Task: estimate the DFT (r2SCAN) result for Rh7Sb (No. 225).
Answer: average volume per atom 14.4 A^3/atom

Task: estimate the r²SCAN+rVV10 result for La(HCO2)3 (No. 160).
Answer: average volume per atom 10.5 A^3/atom

Q: What does DFT (r2SCAN) give for Ti18Si36N (No. 38) (no spin)?
A: The average volume per atom is 14.1 A^3/atom.

Task: estimate the DFT (r2SCAN) result for Ga6NbZr (No. 123).
Answer: average volume per atom 16.4 A^3/atom

Q: What does r²SCAN+rVV10 give for Al2CuAgTe2Se2 (No. 5)?
A: The average volume per atom is 25.6 A^3/atom.

Q: What does HSE06+D3 give for InSiTe3 (No. 162)?
A: The average volume per atom is 29.1 A^3/atom.

Q: What does DFT (r2SCAN) give for NdKO2 (No. 166)?
A: The average volume per atom is 17.7 A^3/atom.

Task: estimate the DFT (r2SCAN) result for In2Sc4O9 (No. 165).
Answer: average volume per atom 12.0 A^3/atom

Q: What does DFT (r2SCAN) give for RhNb8 (No. 148)?
A: The average volume per atom is 17.4 A^3/atom.

Q: What does DFT (r2SCAN) give for Zn8Y2Ba2O13 (No. 8)?
A: The average volume per atom is 14.2 A^3/atom.

Q: What does DFT (r2SCAN) give for CaAu2Al3 (C2/m)?
A: The average volume per atom is 19.4 A^3/atom.

Q: What does HSE06+D3 give for TiW17Se36 (P-6m2)?
A: The average volume per atom is 18.9 A^3/atom.